anatase TiO2 (I41/amd), F on O's site next to Y on Ti's site, charge +1, spin 1/2, about C2v symmetry, nucleus: O with 3 Ti at 1.92 to 1.99 Å, 2.69 Å from the atom with the most spin, mean of 4 alike
functional: HSE06
remark: a lower, rearranged state exists
isotropic part of the ¹⁷O hyperfine tensor: -9.53 MHz
¹⁷O dipolar hyperfine coupling T (A∥ = a_iso + 2T): -6.26 MHz
spin density integrated over the atom's Voronoi cell: 0.035 electrons
net s-electron spin within the atom's projector augmented-wave sphere: 0.001 electrons
p-orbital spin population in the atom's PAW sphere: 0.031 electrons

bixbyite In2O3 (Ia-3), Mg on In's site next to Mg on In's site, charge -1, spin 1/2, on the In site with 6 O at a mean 2.18 Å and the In site with 6 O at a mean 2.19 Å, about C1 symmetry, nucleus: O with 1 Mg at 2.10 Å and 3 In at 2.17 to 2.24 Å, 2.62 Å from the atom with the most spin
functional: DD-PBE0 on HSE06 geometries
remark: this charge is never the stable one
isotropic part of the ¹⁷O hyperfine tensor: -18.5 MHz
¹⁷O dipolar hyperfine coupling T (A∥ = a_iso + 2T): -15.8 MHz
electric quadrupole interaction constant eQV_zz/h of O-17: 1.31 MHz
spin density integrated over the atom's Voronoi cell: 0.091 electrons

B4 ZnO, pair made of magnesium substituting for zinc and tin substituting for zinc, charge +1, spin 1/2, about Cs symmetry, nucleus: O with 1 Mg at 2.02 Å, 1 Sn at 2.02 Å and 2 Zn at 2.05 Å, 2.02 Å from the atom with the most spin
functional: PBEsol on HSE06 geometries
remark: probably depends on the cell's size
isotropic part of the ¹⁷O hyperfine tensor: -82.5 MHz
¹⁷O dipolar hyperfine coupling T (A∥ = a_iso + 2T): -6.53 MHz
electric quadrupole interaction constant eQV_zz/h of O-17: -3.44 MHz
spin density integrated over the atom's Voronoi cell: 0.055 electrons

alpha-Al2O3, mercury substituting for aluminum, charge +2, spin 1/2, about C1 symmetry, nucleus: O with 4 Al at 1.86 to 1.98 Å, 2.53 Å from the atom with the most spin
functional: DD-PBE0 on HSE06 geometries
isotropic part of the ¹⁷O hyperfine tensor: -7.72 MHz
¹⁷O dipolar hyperfine coupling T (A∥ = a_iso + 2T): -7.29 MHz
electric quadrupole interaction constant eQV_zz/h of O-17: 2.03 MHz
spin density integrated over the atom's Voronoi cell: 0.040 electrons

monoclinic ZrO2 (P21/c, no. 14), pair made of chlorine substituting for oxygen and niobium substituting for zirconium, charge 0, spin 1, on the O site with 3 Zr at a mean 2.09 Å, about C1 symmetry, nucleus: O with 3 Zr at 2.14 to 2.22 Å and 1 Nb at 2.18 Å, 2.18 Å from the atom with the most spin
functional: PBEsol on HSE06 geometries
isotropic part of the ¹⁷O hyperfine tensor: 0.50 MHz
¹⁷O dipolar hyperfine coupling T (A∥ = a_iso + 2T): 2.20 MHz
electric quadrupole interaction constant eQV_zz/h of O-17: 0.68 MHz
spin density integrated over the atom's Voronoi cell: 0.069 electrons

rutile SnO2 (P42/mnm), In on Sn's site next to N on O's site, charge +3, spin 1/2, about C1 symmetry, nucleus: O with 1 N at 1.34 Å and 2 Sn at 2.16 to 2.35 Å, 1.34 Å from the atom with the most spin
functional: r2SCAN on HSE06 geometries
remark: in a test radical the isotropic part was over 25% off the all-electron value
isotropic part of the ¹⁷O hyperfine tensor: -34.9 MHz
¹⁷O dipolar hyperfine coupling T (A∥ = a_iso + 2T): -36.3 MHz

β-Ga2O3 (C2/m, no. 12), pair made of iron substituting for gallium and interstitial lithium, charge +1, spin 5/2, on the Ga site with 6 O at a mean 2.00 Å, about C1 symmetry, nucleus: O with 3 Ga at 1.87 to 2.08 Å and 1 Fe at 2.11 Å, 2.11 Å from the atom with the most spin
functional: HSE06
isotropic part of the ¹⁷O hyperfine tensor: -9.87 MHz
¹⁷O dipolar hyperfine coupling T (A∥ = a_iso + 2T): -2.82 MHz
electric quadrupole interaction constant eQV_zz/h of O-17: -2.54 MHz
η: 0.32
spin density integrated over the atom's Voronoi cell: 0.078 electrons
net s-electron spin within the atom's projector augmented-wave sphere: 0.006 electrons

tetragonal SrTiO3, ruthenium substituting for titanium, charge 0, spin 1, about C1 symmetry, nucleus: O with 1 Ru at 1.90 Å, 1 Ti at 2.07 Å and 3 Sr at 2.65 to 2.77 Å, 1.9 Å from the atom with the most spin
functional: HSE06
remark: some of the distortion may be the host's own
isotropic part of the ¹⁷O hyperfine tensor: -6.57 MHz
¹⁷O dipolar hyperfine coupling T (A∥ = a_iso + 2T): 8.20 MHz
electric quadrupole interaction constant eQV_zz/h of O-17: -3.56 MHz
η: 0.03
spin density integrated over the atom's Voronoi cell: 0.196 electrons
net s-electron spin within the atom's projector augmented-wave sphere: 0.003 electrons

ordered Hf0.5Zr0.5O2 (Pc, no. 7), pair made of tungsten substituting for hafnium and an oxygen monovacancy, polar orthorhombic phase, Hf and Zr in alternate (001) planes, charge 0, spin 1, on the O site with 2 Hf and 2 Zr at a mean 2.19 Å, about C1 symmetry, nucleus: O with 1 Hf at 2.14 Å, 2 Zr at 2.15 to 2.21 Å and 1 W at 2.17 Å, 2.17 Å from the atom with the most spin
functional: r2SCAN on HSE06 geometries
remark: in a test radical the isotropic part was over 25% off the all-electron value
isotropic part of the ¹⁷O hyperfine tensor: -0.25 MHz
¹⁷O dipolar hyperfine coupling T (A∥ = a_iso + 2T): 1.56 MHz

hexagonal La2O3 (P-3m1, no. 164), pair made of germanium substituting for lanthanum and germanium substituting for lanthanum, charge +1, spin 1/2, about C1 symmetry, nucleus: O with 5 La at 2.42 to 2.82 Å, 3.31 Å from the atom with the most spin, mean of 2 alike
functional: DD-PBE0 on HSE06 geometries
remark: this charge is never the stable one
isotropic part of the ¹⁷O hyperfine tensor: -10.0 MHz
¹⁷O dipolar hyperfine coupling T (A∥ = a_iso + 2T): -3.76 MHz
electric quadrupole interaction constant eQV_zz/h of O-17: 1.23 MHz
spin density integrated over the atom's Voronoi cell: 0.030 electrons

magnesium oxide MgO (Fm-3m, no. 225), pair made of scandium substituting for magnesium and an oxygen monovacancy, charge 0, spin 1/2, about C2v symmetry, nucleus: O with 6 Mg at 2.09 to 2.13 Å, 3.61 Å from the atom with the most spin, mean of 4 alike
functional: HSE06
isotropic part of the ¹⁷O hyperfine tensor: -10.4 MHz
¹⁷O dipolar hyperfine coupling T (A∥ = a_iso + 2T): -1.24 MHz
electric quadrupole interaction constant eQV_zz/h of O-17: -0.09 MHz
spin density integrated over the atom's Voronoi cell: 0.009 electrons
net s-electron spin within the atom's projector augmented-wave sphere: 0.001 electrons
p-orbital spin population in the atom's PAW sphere: 0.005 electrons

HfO2 (Pca21), Ta on Hf's site, charge -2, spin 1/2, about C1 symmetry, nucleus: O with 4 Hf at 2.13 to 2.25 Å, 3.67 Å from the atom with the most spin
functional: DD-PBE0 on HSE06 geometries
remark: this charge is never the stable one; the electron may be partly the host's own
isotropic part of the ¹⁷O hyperfine tensor: -5.23 MHz
¹⁷O dipolar hyperfine coupling T (A∥ = a_iso + 2T): -1.43 MHz
electric quadrupole interaction constant eQV_zz/h of O-17: -1.57 MHz
spin density integrated over the atom's Voronoi cell: 0.020 electrons